Simulation summary

r2SCAN+rVV10 predicts that chalcopyrite MgGeAs2(110) on a tetragonal CdGeAs2(110) substrate has a work of separation of 1.50 J/m², a shortest distance across of 2.44 Å and an interface dipole of -0.11 eV. r2SCAN+rVV10 predicts that rock-salt GdSb(100) on an orthorhombic BaCl2(100) substrate (remark: this method failed a lab check: work of separation) has a work of separation of 0.60 J/m². r2SCAN+rVV10 predicts that P42/mnm IrO2(110) on R-3m Sb2Te3(0001) (remark: this method failed a lab check: work of separation) has a work of separation of 0.89 J/m². r2SCAN+rVV10 predicts that Re(0001) bonded to TaB(111) has a work of separation of 5.07 J/m², a work of adhesion (at most twice the metal's surface energy) of 5.07 J/m², a contact angle of 54 degrees and a spacing of 1.80 Å. r2SCAN+rVV10 gives Pd(001) on PtCoO2(01−12) (delafossite structure) a work of separation of 2.36 J/m², a work of adhesion (at most twice the metal's surface energy) of 2.36 J/m², a contact angle of 83 degrees and a spacing of 1.83 Å. r2SCAN+rVV10 predicts that fcc Pd(111) on a rhombohedral RbErS2(10-14) substrate (remark: this method failed a lab check: work of separation) has a work of separation of 1.44 J/m². r2SCAN+rVV10 gives Im-3m Nb(110) on Cmce BaSiN2(010) (remark: this method failed a lab check: work of separation) a work of separation of 0.65 J/m². r2SCAN+rVV10 predicts that Fm-3m LaSe(100) on P63/mcm Ta5N6(0001) has a work of separation of 1.69 J/m², a shortest distance across of 2.53 Å and a contact potential of -1.70 eV. r2SCAN+rVV10 gives Ccce AuSn4(010) on Fm-3m ErAs(100) a work of separation of 0.89 J/m², a shortest distance across of 2.49 Å and a contact potential of 0.11 eV. r2SCAN+rVV10 gives α-Ti2Se(100) on a hexagonal Hf5Al3N(10-11) substrate a work of separation of 3.06 J/m², a shortest distance across of 2.02 Å and a contact potential of -0.02 eV. r2SCAN+rVV10 predicts that P-3m1 SnSe2(0001) on I-42m Cu2ZnGeSe4(101) has a work of separation of 0.27 J/m², a shortest distance across of 2.35 Å and an interface dipole of 0.18 eV. r2SCAN+rVV10 predicts that orthorhombic V2B3(010) on a zinc-blende AlSb(110) substrate (remark: this method failed a lab check: work of separation) has a work of separation of 2.75 J/m². r2SCAN+rVV10 gives hexagonal Hf(10-11) on a cubic PbSe(100) substrate (remark: this method failed a lab check: work of separation) a work of separation of 2.71 J/m². r2SCAN+rVV10 predicts that cubic ScNiSb(110) on a tetragonal AlInAs2(100) [zincblende (110)] substrate has a work of separation of 2.10 J/m², a shortest distance across of 2.43 Å and an interface dipole of -0.18 eV. r2SCAN+rVV10 gives TiSi2(111) (Fddd) on a hexagonal MoN(10-11) substrate a work of separation of 2.77 J/m², a shortest distance across of 1.74 Å and a contact potential of 0.72 eV. r2SCAN+rVV10 gives tetragonal CuAlS2(103) on a tetragonal K2PdCl4(001) substrate a work of separation of 0.25 J/m², a shortest distance across of 2.21 Å and an interface dipole of 1.49 eV. r2SCAN+rVV10 predicts that hexagonal Zr5Ge3(0001) on a rhombohedral Bi(0001) substrate has a work of separation of 2.21 J/m², a shortest distance across of 2.91 Å and a contact potential of -1.26 eV. r2SCAN+rVV10 predicts that cubic La(100) on a cubic CaSe(100) substrate (remark: this method failed a lab check: work of separation) has a work of separation of 0.74 J/m². r2SCAN+rVV10 gives antifluorite Ir2P(111) on a hexagonal WSe2(0001) substrate (remark: this method failed a lab check: work of separation) a work of separation of 0.96 J/m². r2SCAN+rVV10 predicts that Sr(111) bonded to MoC(10−10) has a work of separation of 2.48 J/m², a work of adhesion (at most twice the metal's surface energy) of 0.86 J/m², a contact angle of 0 degrees and a spacing of 2.19 Å. r2SCAN+rVV10 gives β-W(100) on a cubic ScB12(100) substrate a work of separation of 6.47 J/m², a shortest distance across of 2.28 Å and a contact potential of -0.65 eV. r2SCAN+rVV10 predicts that tetragonal Sn(100) on a rhombohedral CdCN2(01-12) substrate (remark: this method failed a lab check: work of separation) has a work of separation of 0.49 J/m². r2SCAN+rVV10 gives Fm-3m ZrO2(111) on 4H SiC(0001)A a work of separation of 3.39 J/m², a shortest distance across of 1.69 Å and an interface dipole of 1.63 eV. r2SCAN+rVV10 predicts that P21/c Pd7Se2(001) on Im-3m W(110) has a work of separation of 3.82 J/m², a shortest distance across of 2.55 Å and a contact potential of -0.02 eV.